First-principles data

Within HSE06, lithium magnesium arsenide (LiMgAs) (F4̄3m) is found to have an ε∞ of 6.95, a lowest optical phonon frequency at Γ of 249 1/cm and a highest zone-centre phonon wavenumber with the longitudinal-optical (LO) correction of 344 1/cm.
Within r²SCAN, Na6CdTe4 (P63mc) is found to have an ε∞ of 4.61.
LaRa₂I₂Br₅ (P2₁/m) was studied in r²SCAN, where its ε∞ equals 3.97.
Ba₂ReO₅CN (Pm) was studied in r²SCAN, where its ε∞ equals 3.37.
lithium thallium gallium fluoride (LiTl₂GaF₆) (Fm3̄m) was studied in r²SCAN, where its ε∞ equals 3.04, its lowest optical phonon frequency at Γ equals 62 1/cm and its highest zone-centre phonon wavenumber with the longitudinal-optical (LO) correction equals 496 1/cm.
tetragonal BiOI (P4/nmm) was studied in r²SCAN, where its ε∞ equals 6.86.
Within GGA-PBEsol, beta-strontium cyanamide is found to have an ε∞ of 3.25, a lowest optical phonon frequency at Γ of 202 1/cm, a highest zone-centre phonon wavenumber with the longitudinal-optical (LO) correction of 2165 1/cm and a ν(Sr) for oscillation in unison with its own images of 138 1/cm.
Within r²SCAN, ZrCs₂As₂O₆ (P3̄m1) is found to have an ε∞ of 3.49, a wavenumber of the softest optical phonon of 48 1/cm, a highest zone-centre phonon wavenumber with the longitudinal-optical (LO) correction of 752 1/cm, a maximum refractive index n over all polarization directions of 1.93 and a maximum principal value of the zirconium Born effective charge tensor of 6.50 e.